Relaxed structures from a DFT study of Co substituting for Al at the coincidence interface of RuAl(110) with N-terminated TiN(111)

They can include metastable forms and reference structures, such as a clean host or a free molecule. Learned potentials proposed many of the starting structures, and made any amorphous part.

A periodic cell (Al77CoN84Ru78Ti63, net moment 3.8 μB), relaxed in r2SCAN with the first 68 atoms held:
303
Lattice="-2.9827 8.4365 0 -17.8964 -4.2182 0 0.0428 -0.6317 20.9972" pbc="T T T"
Ti -6.276 -0.769 17.341
Ti -1.321 0.802 17.264
Ti -15.205 1.019 17.34
Ti -4.257 1.421 17.283
Ti -18.213 1.636 17.342
Ti -11.225 5.445 17.327
Ti -3.301 6.458 17.33
Ti -16.229 -4.036 17.393
Ti -11.24 -2.417 17.398
Ti -17.233 -1.185 17.447
Ti -9.238 -0.168 17.371
Ti -12.188 0.432 17.402
Ti -7.21 2.055 17.411
Ti -16.2 3.789 17.416
Ti -5.223 4.242 17.444
Ti -8.235 4.855 17.353
Ti -6.272 7.06 17.384
Ti -14.247 -1.791 17.511
Ti -10.185 2.658 17.452
Ti -13.209 3.204 17.458
Ti -2.273 3.633 17.485
N -17.883 -4.485 18.329
N -19.894 1.172 18.316
N -3.921 3.05 18.325
N -17.866 3.3 18.32
N -6.909 3.782 18.322
N -18.877 -1.853 18.401
N -2.942 0.342 18.428
N -14.887 2.618 18.404
N -9.933 4.431 18.433
N -4.916 5.973 18.383
N -15.898 -2.361 18.492
N -10.828 -0.698 18.526
N -16.986 0.495 18.493
N -5.899 0.877 18.505
N -8.864 1.602 18.53
N -11.845 2.06 18.506
N -12.892 4.904 18.521
N -12.853 -2.908 18.565
N -7.933 -1.406 18.616
N -13.88 -0.031 18.613
N -7.905 6.545 18.618
Ru -12.301 -0.96 19.931
Ru -15.267 -0.964 19.99
Ru -9.402 -0.799 20.03
Ru -6.415 -0.804 19.986
Al -1.974 1.276 20.005
Ru -18.279 -0.886 20.083
Ru -3.489 -0.833 20.1
Al -13.861 1.266 20.127
Ru -9.4 3.31 20.069
Ru -12.399 3.364 20.076
Al -10.833 5.459 20.068
Al -16.813 -3.007 20.161
Al -10.811 -3.02 20.215
Al -19.839 1.221 20.199
Al -16.813 1.253 20.227
Al -10.934 1.277 20.153
Al -7.927 1.266 20.227
Al -4.974 1.277 20.187
Ru -18.278 3.332 20.22
Ru -3.528 3.348 20.229
Ru -15.349 3.351 20.187
Ru -6.46 3.392 20.171
Al -7.901 5.463 20.235
Al -4.966 5.511 20.235
Ru -3.383 7.598 20.181
Al -13.825 -3.034 20.267
Ru -18.411 -2.358 1.168
Ru -15.411 -2.357 1.218
Ru -12.382 -2.333 1.228
Al -16.877 -0.253 1.248
Al -13.909 -0.257 1.245
Ru -15.365 1.836 1.181
Ru -12.413 1.836 1.158
Ru -9.448 1.836 1.208
Ru -18.372 1.866 1.206
Ru -6.46 1.871 1.22
Ru -3.457 1.896 1.183
Al -13.864 3.974 1.246
Al -10.919 3.969 1.207
Ru -12.384 6.115 1.185
Ru -9.461 6.099 1.155
Ru -6.479 6.097 1.247
Ru -3.479 6.084 1.212
Al -10.93 -0.242 1.263
Al -7.911 -0.236 1.279
Al -4.967 -0.226 1.274
Al -2.029 -0.237 1.263
Al -19.9 3.971 1.307
Al -16.863 3.974 1.318
Al -7.978 3.976 1.275
Al -1.934 3.985 1.27
Al -4.988 3.988 1.35
Al -16.918 -2.353 3.325
Al -13.898 -2.354 3.341
Al -10.898 -2.353 3.336
Ru -15.402 -0.245 3.34
Ru -12.414 -0.244 3.344
Al -19.872 1.875 3.341
Al -16.885 1.87 3.327
Al -13.901 1.862 3.319
Al -10.933 1.862 3.327
Al -7.932 1.868 3.34
Al -4.947 1.877 3.338
Al -1.99 1.872 3.327
Ru -12.404 3.969 3.321
Ru -9.447 3.974 3.333
Al -10.916 6.085 3.327
Al -7.966 6.086 3.333
Al -4.964 6.087 3.346
Ru -18.38 -0.241 3.357
Ru -9.426 -0.243 3.358
Ru -6.446 -0.237 3.357
Ru -3.48 -0.238 3.364
Ru -18.381 3.983 3.369
Ru -15.376 3.975 3.352
Ru -6.469 3.983 3.38
Ru -3.455 3.984 3.378
Ru -3.486 8.196 3.36
Ru -15.4 -2.35 5.43
Ru -12.394 -2.354 5.444
Ru -9.422 -2.356 5.442
Ru -18.402 -2.338 5.449
Ru -15.404 1.872 5.445
Ru -12.426 1.871 5.43
Ru -9.415 1.874 5.423
Ru -9.427 6.087 5.447
Al -16.899 -0.234 5.475
Al -13.909 -0.244 5.459
Al -10.92 -0.238 5.456
Al -7.915 -0.241 5.471
Al -4.964 -0.238 5.474
Al -2 -0.216 5.456
Ru -18.39 1.876 5.46
Ru -6.439 1.872 5.472
Ru -3.481 1.881 5.484
Al -19.883 3.986 5.457
Al -16.866 3.981 5.473
Al -13.895 3.975 5.472
Al -10.935 3.975 5.462
Al -7.944 3.983 5.461
Al -4.952 3.971 5.469
Al -1.989 3.99 5.485
Ru -6.425 6.091 5.484
Ru -3.495 6.095 5.489
Al -10.873 -2.352 7.541
Al -16.914 -2.341 7.482
Al -13.878 -2.339 7.494
Al -16.91 1.883 7.55
Al -13.953 1.863 7.531
Al -10.893 1.858 7.453
Al -7.909 1.87 7.527
Al -2.016 1.877 7.548
Al -10.916 6.075 7.525
Al -7.978 6.085 7.531
Ru -3.489 -0.273 7.61
Ru -0.526 -0.269 7.566
Ru -18.424 -0.21 7.62
Ru -15.412 -0.236 7.592
Ru -12.405 -0.234 7.587
Ru -9.401 -0.25 7.554
Ru -6.415 -0.245 7.647
Al -19.865 1.89 7.567
Al -4.966 1.887 7.59
Ru -12.425 3.95 7.619
Ru -18.371 3.994 7.579
Ru -15.372 3.986 7.632
Ru -9.42 3.977 7.583
Ru -6.426 4.019 7.594
Co -4.964 6.099 7.566
Ru -3.49 4.036 7.654
Al -19.906 4.037 9.526
Ru -18.39 -2.364 9.601
Ru -12.455 -2.38 9.618
Ru -15.458 -2.332 9.58
Al -16.927 -0.255 9.568
Al -10.874 -0.295 9.559
Al -13.899 -0.223 9.595
Al -7.938 -0.246 9.563
Al -2.047 -0.202 9.586
Ru -9.381 1.821 9.629
Ru -12.315 1.866 9.566
Al -10.868 3.937 9.609
Al -7.914 3.945 9.575
Al -16.924 4.007 9.638
Ru -9.369 -2.39 9.699
Al -5.009 -0.232 9.733
Ru -15.46 1.883 9.711
Ru -6.434 1.913 9.719
Ru -3.442 1.856 9.703
Al -1.977 3.945 9.675
Al -4.913 3.962 9.676
Ru -6.461 6.032 9.74
Ru -18.469 1.962 9.801
Al -13.869 3.94 9.788
Ru -9.428 6.02 9.813
Ru -3.525 6.187 9.874
N -7.934 -1.34 11.174
N -0.013 -0.326 11.223
N -1.959 5.241 11.184
N -7.897 6.608 11.172
N -2.962 0.304 11.268
N -16.755 0.491 11.306
N -3.993 3.143 11.288
N -17.841 3.349 11.305
N -6.98 3.593 11.269
N -9.943 4.328 11.291
N -5.016 5.883 11.265
N -18.849 -1.626 11.386
N -10.929 -0.769 11.408
N -5.914 0.773 11.358
N -14.863 2.84 11.396
N -12.9 4.864 11.367
N -12.874 -2.967 11.467
N -15.877 -2.317 11.478
N -13.846 -0.185 11.479
N -8.931 1.418 11.476
N -11.922 2.154 11.472
Ti -10.62 0.963 12.35
Ti -13.571 1.573 12.31
Ti -2.632 2.001 12.334
Ti -5.658 2.543 12.348
Ti -19.495 2.778 12.283
Ti -14.527 -3.414 12.405
Ti -17.54 -2.801 12.383
Ti -9.572 -1.855 12.414
Ti -7.607 0.347 12.446
Ti -16.508 2.173 12.351
Ti -8.631 3.148 12.384
Ti -3.654 4.773 12.394
Ti -6.602 5.371 12.41
Ti -4.606 7.615 12.395
Ti -12.541 -1.253 12.466
Ti -15.526 -0.648 12.452
Ti -4.614 -0.238 12.47
Ti -18.534 -0.032 12.459
Ti -11.587 3.783 12.512
Ti -14.522 4.403 12.532
Ti -9.57 5.971 12.46
N -1.316 0.84 13.635
N -18.193 1.663 13.631
N -2.295 3.657 13.647
N -5.278 4.228 13.636
N -8.25 4.833 13.649
N -3.288 6.454 13.604
N -6.277 7.033 13.637
N -16.224 -4.016 13.669
N -11.218 -2.379 13.748
N -14.21 -1.806 13.744
N -17.199 -1.178 13.69
N -6.276 -0.797 13.683
N -9.249 -0.191 13.716
N -12.222 0.426 13.739
N -15.201 1.045 13.697
N -4.285 1.442 13.655
N -7.261 2.019 13.681
N -10.237 2.624 13.715
N -13.211 3.226 13.743
N -16.203 3.837 13.735
N -11.225 5.462 13.692
Ti -17.867 -4.544 14.815
Ti -2.969 0.263 14.839
Ti -15.882 -2.305 14.934
Ti -18.88 -1.713 14.867
Ti -7.904 -1.326 14.909
Ti -10.861 -0.724 14.929
Ti -13.874 -0.132 14.937
Ti -16.869 0.492 14.899
Ti -5.948 0.876 14.888
Ti -19.866 1.119 14.858
Ti -8.913 1.495 14.928
Ti -11.901 2.093 14.938
Ti -14.861 2.698 14.929
Ti -3.94 3.108 14.857
Ti -17.858 3.292 14.864
Ti -6.929 3.708 14.868
Ti -9.897 4.326 14.908
Ti -4.982 5.929 14.863
Ti -7.937 6.53 14.885
Ti -12.89 -2.906 14.979
Ti -12.872 4.943 14.953
N -1.643 -0.853 16.045
N -14.533 -3.434 16.127
N -17.536 -2.851 16.061
N -4.615 -0.259 16.103
N -18.538 -0.059 16.099
N -7.591 0.37 16.145
N -13.547 1.546 16.149
N -2.631 1.978 16.053
N -16.541 2.164 16.105
N -5.605 2.579 16.08
N -19.53 2.793 16.051
N -8.581 3.184 16.116
N -11.557 3.763 16.14
N -3.621 4.777 16.056
N -6.594 5.395 16.079
N -9.565 6 16.111
N -9.567 -1.83 16.155
N -12.555 -1.249 16.189
N -15.546 -0.676 16.166
N -10.564 0.976 16.159
N -14.528 4.361 16.157

A periodic cell (Al77CoN84Ru78Ti63, net moment 3.7 μB), relaxed in r2SCAN with the first 68 atoms held:
303
Lattice="-2.9827 8.4365 0 -17.8964 -4.2182 0 0.0428 -0.6317 20.9972" pbc="T T T"
Ti -6.276 -0.769 17.341
Ti -1.321 0.802 17.264
Ti -15.205 1.019 17.34
Ti -4.257 1.421 17.283
Ti -18.213 1.636 17.342
Ti -11.225 5.445 17.327
Ti -3.301 6.458 17.33
Ti -16.229 -4.036 17.393
Ti -11.24 -2.417 17.398
Ti -17.233 -1.185 17.447
Ti -9.238 -0.168 17.371
Ti -12.188 0.432 17.402
Ti -7.21 2.055 17.411
Ti -16.2 3.789 17.416
Ti -5.223 4.242 17.444
Ti -8.235 4.855 17.353
Ti -6.272 7.06 17.384
Ti -14.247 -1.791 17.511
Ti -10.185 2.658 17.452
Ti -13.209 3.204 17.458
Ti -2.273 3.633 17.485
N -17.883 -4.485 18.329
N -19.894 1.172 18.316
N -3.921 3.05 18.325
N -17.866 3.3 18.32
N -6.909 3.782 18.322
N -18.877 -1.853 18.401
N -2.942 0.342 18.428
N -14.887 2.618 18.404
N -9.933 4.431 18.433
N -4.916 5.973 18.383
N -15.898 -2.361 18.492
N -10.828 -0.698 18.526
N -16.986 0.495 18.493
N -5.899 0.877 18.505
N -8.864 1.602 18.53
N -11.845 2.06 18.506
N -12.892 4.904 18.521
N -12.853 -2.908 18.565
N -7.933 -1.406 18.616
N -13.88 -0.031 18.613
N -7.905 6.545 18.618
Ru -12.301 -0.96 19.931
Ru -15.267 -0.964 19.99
Ru -9.402 -0.799 20.03
Ru -6.415 -0.804 19.986
Al -1.974 1.276 20.005
Ru -18.279 -0.886 20.083
Ru -3.489 -0.833 20.1
Al -13.861 1.266 20.127
Ru -9.4 3.31 20.069
Ru -12.399 3.364 20.076
Al -10.833 5.459 20.068
Al -16.813 -3.007 20.161
Al -10.811 -3.02 20.215
Al -19.839 1.221 20.199
Al -16.813 1.253 20.227
Al -10.934 1.277 20.153
Al -7.927 1.266 20.227
Al -4.974 1.277 20.187
Ru -18.278 3.332 20.22
Ru -3.528 3.348 20.229
Ru -15.349 3.351 20.187
Ru -6.46 3.392 20.171
Al -7.901 5.463 20.235
Al -4.966 5.511 20.235
Ru -3.383 7.598 20.181
Al -13.825 -3.034 20.267
Ru -18.411 -2.355 1.167
Ru -15.411 -2.359 1.219
Ru -12.381 -2.334 1.228
Al -16.874 -0.253 1.246
Al -13.908 -0.259 1.245
Ru -15.364 1.835 1.181
Ru -12.412 1.834 1.158
Ru -9.447 1.839 1.21
Ru -18.372 1.866 1.207
Ru -6.458 1.866 1.221
Ru -3.456 1.891 1.182
Al -13.864 3.973 1.246
Al -10.919 3.968 1.206
Ru -12.384 6.114 1.184
Ru -9.461 6.098 1.155
Ru -6.478 6.094 1.247
Ru -3.479 6.084 1.213
Al -10.928 -0.243 1.264
Al -7.913 -0.236 1.279
Al -4.966 -0.229 1.275
Al -2.026 -0.24 1.259
Al -19.901 3.971 1.308
Al -16.863 3.973 1.318
Al -7.976 3.973 1.279
Al -4.987 3.985 1.348
Al -1.935 3.985 1.268
Al -16.914 -2.355 3.326
Al -13.897 -2.356 3.341
Al -10.895 -2.356 3.336
Ru -15.401 -0.247 3.339
Ru -12.413 -0.246 3.343
Al -19.872 1.872 3.341
Al -16.882 1.868 3.326
Al -13.899 1.86 3.319
Al -10.93 1.861 3.326
Al -7.933 1.866 3.34
Al -4.946 1.871 3.339
Al -1.989 1.869 3.327
Ru -12.403 3.967 3.319
Ru -9.45 3.978 3.333
Al -10.915 6.083 3.327
Al -7.965 6.083 3.334
Al -4.964 6.083 3.348
Ru -18.377 -0.243 3.352
Ru -9.424 -0.245 3.362
Ru -6.447 -0.246 3.358
Ru -3.473 -0.243 3.36
Ru -18.38 3.98 3.37
Ru -15.375 3.972 3.352
Ru -6.461 3.978 3.381
Ru -3.456 3.974 3.373
Ru -3.489 8.199 3.357
Ru -15.397 -2.356 5.431
Ru -12.39 -2.358 5.443
Ru -9.411 -2.36 5.442
Ru -18.403 -2.348 5.446
Ru -15.399 1.867 5.447
Ru -12.424 1.866 5.429
Ru -9.417 1.865 5.427
Al -7.948 3.96 5.449
Al -16.897 -0.243 5.473
Al -13.906 -0.249 5.458
Al -10.919 -0.246 5.457
Al -7.911 -0.244 5.469
Al -4.965 -0.225 5.465
Al -2.004 -0.24 5.464
Ru -18.379 1.873 5.458
Ru -6.435 1.869 5.474
Ru -3.474 1.877 5.481
Al -19.881 3.978 5.46
Al -16.862 3.979 5.475
Al -13.891 3.973 5.471
Al -10.933 3.967 5.458
Al -4.951 3.983 5.472
Al -1.981 3.987 5.482
Ru -9.41 6.081 5.48
Ru -6.49 6.088 5.485
Ru -3.478 6.089 5.455
Al -10.869 -2.356 7.538
Al -16.914 -2.346 7.48
Al -13.873 -2.346 7.495
Al -19.872 1.885 7.55
Al -13.947 1.857 7.532
Al -10.893 1.855 7.457
Al -7.906 1.868 7.525
Al -10.924 6.071 7.537
Al -4.943 6.087 7.543
Ru -3.512 -0.278 7.614
Ru -0.521 -0.254 7.572
Ru -18.416 -0.209 7.618
Ru -15.407 -0.241 7.592
Ru -12.4 -0.24 7.587
Ru -9.396 -0.25 7.554
Al -16.905 1.88 7.551
Al -4.959 1.873 7.587
Al -2.012 1.876 7.551
Ru -12.42 3.943 7.615
Ru -18.368 3.986 7.581
Ru -15.364 3.98 7.633
Ru -9.412 3.995 7.576
Ru -6.443 4.012 7.585
Ru -3.475 4.006 7.644
Co -7.947 6.073 7.568
Ru -6.402 -0.278 7.651
Al -19.909 4.028 9.529
Ru -18.386 -2.358 9.609
Ru -12.449 -2.383 9.621
Ru -15.459 -2.338 9.578
Al -16.923 -0.258 9.568
Al -10.87 -0.296 9.558
Al -13.898 -0.23 9.595
Al -7.94 -0.246 9.567
Al -2.043 -0.198 9.579
Ru -9.378 1.829 9.621
Ru -12.315 1.859 9.57
Al -10.869 3.927 9.604
Al -4.907 3.933 9.647
Al -16.921 4.003 9.638
Al -7.908 3.952 9.578
Ru -9.371 -2.394 9.699
Ru -3.44 1.842 9.71
Ru -15.457 1.879 9.711
Ru -6.432 1.897 9.709
Al -1.979 3.944 9.668
Ru -6.425 6.018 9.741
Al -5.005 -0.256 9.751
Ru -18.469 1.958 9.802
Al -13.865 3.934 9.786
Ru -9.438 6.011 9.812
Ru -3.533 6.173 9.867
N -7.938 -1.34 11.179
N -0.011 -0.32 11.228
N -1.962 5.239 11.179
N -7.906 6.62 11.18
N -2.957 0.303 11.271
N -16.757 0.491 11.306
N -3.997 3.143 11.287
N -17.842 3.349 11.304
N -6.98 3.591 11.268
N -9.944 4.331 11.283
N -5.017 5.891 11.258
N -18.854 -1.63 11.393
N -10.931 -0.769 11.408
N -5.917 0.777 11.361
N -14.864 2.839 11.396
N -12.902 4.864 11.368
N -12.875 -2.966 11.468
N -15.876 -2.315 11.476
N -13.847 -0.184 11.479
N -8.932 1.417 11.471
N -11.924 2.156 11.474
Ti -10.619 0.964 12.347
Ti -13.573 1.573 12.311
Ti -2.633 2.002 12.336
Ti -5.658 2.545 12.346
Ti -19.495 2.778 12.284
Ti -14.528 -3.414 12.405
Ti -17.539 -2.802 12.384
Ti -9.572 -1.855 12.415
Ti -7.608 0.348 12.448
Ti -16.509 2.173 12.351
Ti -8.633 3.147 12.384
Ti -3.658 4.772 12.395
Ti -6.606 5.376 12.406
Ti -4.608 7.624 12.395
Ti -12.542 -1.252 12.467
Ti -15.526 -0.648 12.453
Ti -4.62 -0.24 12.475
Ti -18.533 -0.032 12.457
Ti -11.589 3.784 12.513
Ti -14.523 4.403 12.53
Ti -9.569 5.976 12.453
N -1.317 0.842 13.638
N -18.195 1.663 13.63
N -2.298 3.659 13.646
N -5.28 4.229 13.635
N -8.251 4.835 13.647
N -3.29 6.455 13.603
N -6.277 7.033 13.637
N -16.225 -4.015 13.669
N -11.219 -2.378 13.749
N -14.211 -1.806 13.745
N -17.199 -1.177 13.691
N -6.279 -0.795 13.685
N -9.252 -0.19 13.716
N -12.222 0.427 13.739
N -15.202 1.046 13.697
N -4.287 1.443 13.656
N -7.263 2.021 13.681
N -10.238 2.626 13.713
N -13.212 3.227 13.743
N -16.204 3.837 13.735
N -11.226 5.464 13.692
Ti -17.867 -4.545 14.816
Ti -2.971 0.264 14.84
Ti -15.883 -2.305 14.933
Ti -18.881 -1.711 14.867
Ti -7.904 -1.325 14.908
Ti -10.862 -0.723 14.929
Ti -13.875 -0.131 14.938
Ti -16.87 0.493 14.898
Ti -5.95 0.879 14.889
Ti -19.866 1.119 14.858
Ti -8.915 1.497 14.928
Ti -11.901 2.095 14.937
Ti -14.862 2.699 14.928
Ti -3.942 3.11 14.858
Ti -17.859 3.293 14.863
Ti -6.929 3.71 14.866
Ti -9.898 4.328 14.907
Ti -4.983 5.93 14.863
Ti -7.938 6.53 14.886
Ti -12.892 -2.905 14.979
Ti -12.874 4.943 14.954
N -1.643 -0.852 16.046
N -14.534 -3.434 16.127
N -17.537 -2.85 16.061
N -4.617 -0.259 16.103
N -18.539 -0.059 16.099
N -7.592 0.371 16.146
N -13.548 1.546 16.149
N -2.632 1.979 16.053
N -16.542 2.164 16.105
N -5.606 2.58 16.08
N -19.531 2.793 16.051
N -8.582 3.185 16.115
N -11.557 3.763 16.14
N -3.622 4.779 16.056
N -6.594 5.396 16.079
N -9.565 6 16.11
N -9.567 -1.83 16.155
N -12.555 -1.249 16.189
N -15.547 -0.675 16.167
N -10.564 0.976 16.16
N -14.529 4.362 16.157

A slab (Al77CoN84Ru78Ti63, net moment 7.1 μB), relaxed in r2SCAN with the first 68 atoms held:
303
Lattice="-2.9827 8.4365 0 -17.8964 -4.2182 0 0 0 32.23" pbc="T T F"
Ti -1.321 0.802 12.336
Ti -6.276 -0.769 12.412
Ti -9.238 -0.168 12.442
Ti -15.205 1.019 12.412
Ti -4.257 1.421 12.355
Ti -18.213 1.636 12.414
Ti -8.235 4.855 12.425
Ti -11.225 5.445 12.398
Ti -3.301 6.458 12.401
Ti -11.24 -2.417 12.469
Ti -17.233 -1.185 12.519
Ti -12.188 0.432 12.473
Ti -7.21 2.055 12.483
Ti -10.185 2.658 12.524
Ti -13.209 3.204 12.53
Ti -16.2 3.789 12.487
Ti -5.223 4.242 12.515
Ti -19.212 4.401 12.464
Ti -6.272 7.06 12.455
Ti -14.247 -1.791 12.582
Ti -2.273 3.633 12.556
N -3.921 3.05 13.396
N -17.866 3.3 13.392
N -6.909 3.782 13.394
N -1.998 5.39 13.387
N -2.969 8.17 13.4
N -2.942 0.342 13.499
N -0.981 2.365 13.473
N -14.887 2.618 13.476
N -9.933 4.431 13.505
N -4.916 5.973 13.455
N -12.853 -2.908 13.636
N -15.898 -2.361 13.563
N -10.828 -0.698 13.597
N -16.986 0.495 13.564
N -5.899 0.877 13.577
N -8.864 1.602 13.601
N -11.845 2.06 13.577
N -12.892 4.904 13.593
N -7.933 -1.406 13.687
N -13.88 -0.031 13.684
N -7.905 6.545 13.69
Ru -12.301 -0.96 15.003
Ru -15.267 -0.964 15.062
Ru -9.402 -0.799 15.101
Ru -6.415 -0.804 15.058
Al -1.974 1.276 15.077
Ru -9.4 3.31 15.141
Ru -12.399 3.364 15.148
Al -10.833 5.459 15.139
Al -16.813 -3.007 15.232
Ru -18.279 -0.886 15.155
Al -13.861 1.266 15.199
Al -10.934 1.277 15.225
Ru -6.46 3.392 15.242
Ru -6.472 7.604 15.171
Al -13.825 -3.034 15.338
Al -16.813 1.253 15.299
Al -7.927 1.266 15.298
Al -4.974 1.277 15.258
Ru -18.278 3.332 15.291
Ru -3.528 3.348 15.3
Ru -15.349 3.351 15.258
Al -13.794 5.417 15.286
Al -1.943 5.439 15.27
Al -7.901 5.463 15.307
Al -4.966 5.511 15.307
Ru -3.383 7.598 15.253
N -15.862 -2.291 6.54
N -7.932 -1.292 6.541
N -2.956 0.321 6.501
N -16.857 0.519 6.537
N -5.948 0.921 6.521
N -8.925 1.518 6.55
N -0.954 2.533 6.512
N -3.948 3.134 6.51
N -17.85 3.335 6.534
N -6.937 3.728 6.523
N -9.92 4.326 6.541
N -1.95 5.341 6.513
N -4.942 5.941 6.506
N -7.933 6.54 6.518
N -2.943 8.158 6.506
N -12.888 -2.898 6.559
N -10.907 -0.689 6.56
N -13.879 -0.087 6.559
N -11.898 2.117 6.563
N -14.872 2.725 6.558
N -12.898 4.931 6.558
Ti -2.617 2.022 7.248
Ti -4.607 7.643 7.237
Ti -14.542 -3.407 7.305
Ti -17.524 -2.799 7.264
Ti -9.581 -1.805 7.302
Ti -12.555 -1.201 7.317
Ti -15.535 -0.594 7.299
Ti -4.616 -0.192 7.252
Ti -18.522 0.012 7.269
Ti -7.596 0.407 7.294
Ti -10.57 1.007 7.322
Ti -13.548 1.609 7.317
Ti -16.531 2.217 7.289
Ti -5.604 2.622 7.269
Ti -19.515 2.822 7.255
Ti -8.588 3.219 7.294
Ti -11.57 3.818 7.309
Ti -14.55 4.423 7.317
Ti -3.614 4.832 7.263
Ti -6.6 5.428 7.265
Ti -9.584 6.028 7.278
N -17.191 -1.181 8.83
N -6.275 -0.77 8.814
N -9.256 -0.168 8.844
N -1.297 0.831 8.792
N -4.285 1.433 8.798
N -18.181 1.627 8.824
N -7.264 2.037 8.829
N -2.278 3.647 8.799
N -16.194 3.843 8.845
N -5.276 4.248 8.796
N -19.182 4.446 8.815
N -8.261 4.843 8.814
N -11.241 5.444 8.837
N -3.276 6.45 8.797
N -6.273 7.054 8.796
N -11.236 -2.387 8.858
N -14.208 -1.79 8.858
N -12.23 0.42 8.861
N -15.201 1.017 8.852
N -10.243 2.634 8.852
N -13.215 3.235 8.858
Ti -2.968 0.286 9.872
Ti -16.838 0.49 9.936
Ti -5.959 0.901 9.931
Ti -0.97 2.51 9.912
Ti -3.957 3.106 9.932
Ti -17.835 3.295 9.937
Ti -9.91 4.327 9.944
Ti -1.953 5.313 9.922
Ti -4.971 5.923 9.925
Ti -7.962 6.53 9.937
Ti -2.923 8.119 9.873
Ti -12.879 -2.907 9.996
Ti -15.857 -2.312 9.977
Ti -7.938 -1.311 9.962
Ti -10.869 -0.714 9.985
Ti -13.838 -0.125 9.979
Ti -8.911 1.514 9.996
Ti -11.892 2.108 9.993
Ti -14.867 2.703 9.969
Ti -6.926 3.719 9.95
Ti -12.897 4.932 9.97
N -17.524 -2.856 11.131
N -2.616 1.968 11.119
N -19.529 2.787 11.119
N -3.614 4.775 11.133
N -6.596 5.405 11.148
N -4.628 7.589 11.108
N -9.574 -1.838 11.206
N -12.56 -1.253 11.249
N -15.541 -0.675 11.231
N -4.615 -0.252 11.157
N -18.524 -0.066 11.171
N -7.584 0.371 11.21
N -10.566 0.978 11.226
N -13.549 1.544 11.211
N -16.536 2.159 11.172
N -5.601 2.583 11.156
N -8.591 3.196 11.189
N -11.568 3.767 11.205
N -14.53 4.357 11.218
N -17.51 4.994 11.196
N -9.571 6.003 11.165
Ru -12.37 1.203 17.231
Ru -0.471 1.228 17.233
Ru -3.415 1.258 17.25
Ru -9.419 5.465 17.226
Ru -15.367 -2.991 17.285
Al -16.829 -0.887 17.312
Al -13.865 -0.89 17.313
Al -10.891 -0.875 17.333
Al -7.873 -0.869 17.345
Al -4.926 -0.863 17.34
Ru -18.328 1.229 17.277
Ru -15.32 1.204 17.252
Ru -9.406 1.201 17.279
Ru -6.418 1.232 17.291
Al -13.821 3.341 17.318
Al -10.876 3.333 17.277
Al -7.938 3.339 17.343
Al -1.893 3.35 17.334
Ru -3.436 5.449 17.285
Ru -15.323 5.471 17.299
Ru -12.341 5.483 17.253
Ru -6.436 5.461 17.317
Al -4.967 7.563 17.326
Al -19.857 3.337 17.374
Al -16.82 3.34 17.385
Al -4.946 3.352 17.415
Al -16.868 -2.988 19.388
Al -13.862 -2.988 19.409
Ru -18.333 -0.875 19.415
Ru -15.356 -0.878 19.408
Ru -12.374 -0.882 19.419
Ru -9.388 -0.884 19.429
Ru -6.406 -0.872 19.425
Al -16.832 1.237 19.395
Al -13.851 1.232 19.397
Al -10.893 1.228 19.4
Al -7.914 1.229 19.415
Al -4.906 1.24 19.404
Al -1.934 1.237 19.39
Ru -18.34 3.347 19.435
Ru -15.338 3.349 19.419
Ru -12.358 3.343 19.393
Ru -9.406 3.337 19.407
Ru -6.431 3.336 19.445
Ru -3.414 3.342 19.438
Al -13.841 5.449 19.408
Al -4.925 5.447 19.418
Al -10.876 5.452 19.402
Al -7.925 5.45 19.404
Al -1.934 5.456 19.41
Ru -6.414 7.566 19.427
Ru -3.444 7.564 19.426
Ru -15.357 -2.986 21.517
Al -16.844 -0.877 21.524
Al -13.864 -0.879 21.521
Al -10.882 -0.87 21.523
Al -7.903 -0.879 21.53
Al -4.919 -0.872 21.534
Ru -18.333 1.234 21.52
Ru -15.356 1.234 21.524
Ru -12.372 1.229 21.535
Ru -9.393 1.228 21.533
Ru -6.41 1.233 21.53
Ru -3.422 1.238 21.53
Ru -0.443 1.234 21.526
Al -19.835 3.341 21.524
Al -16.837 3.345 21.518
Al -13.853 3.33 21.509
Al -10.888 3.342 21.518
Al -7.917 3.342 21.531
Al -4.92 3.343 21.528
Al -1.926 3.347 21.53
Ru -12.393 5.449 21.547
Ru -15.328 5.45 21.546
Ru -9.397 5.453 21.526
Ru -6.419 5.451 21.532
Ru -3.43 5.451 21.531
Al -4.922 7.561 21.534
Al -16.845 -2.986 23.633
Al -13.889 -2.984 23.614
Ru -18.336 -0.879 23.621
Ru -15.351 -0.871 23.615
Ru -12.363 -0.897 23.629
Ru -9.402 -0.897 23.634
Ru -6.415 -0.868 23.625
Al -16.85 1.228 23.623
Al -13.871 1.24 23.622
Al -10.879 1.224 23.628
Al -7.897 1.238 23.63
Al -4.919 1.237 23.631
Al -1.931 1.232 23.636
Ru -18.332 3.335 23.613
Ru -9.401 3.335 23.62
Ru -6.413 3.345 23.623
Ru -3.426 3.344 23.622
Ru -15.342 3.364 23.623
Ru -12.386 3.361 23.626
Al -1.931 5.449 23.624
Al -10.859 5.451 23.624
Al -7.907 5.453 23.641
Al -4.923 5.455 23.634
Ru -6.413 7.565 23.625
Ru -3.422 7.559 23.621
Co -13.862 5.451 23.659
Ru -15.35 -2.985 25.726
Al -16.844 -0.878 25.704
Al -13.877 -0.872 25.707
Al -10.886 -0.877 25.731
Al -7.89 -0.873 25.715
Al -4.921 -0.883 25.71
Ru -18.337 1.232 25.722
Ru -15.357 1.245 25.713
Ru -12.376 1.232 25.705
Ru -9.392 1.223 25.72
Ru -6.407 1.237 25.728
Ru -3.43 1.232 25.726
Ru -0.44 1.232 25.729
Al -19.825 3.346 25.702
Al -16.857 3.342 25.705
Al -13.865 3.344 25.726
Al -10.877 3.337 25.709
Al -7.905 3.345 25.708
Al -4.916 3.346 25.707
Al -1.933 3.34 25.706
Ru -9.402 5.449 25.736
Ru -6.409 5.449 25.731
Ru -15.361 5.452 25.684
Ru -12.373 5.453 25.691
Ru -3.42 5.452 25.721
Al -4.916 7.559 25.707
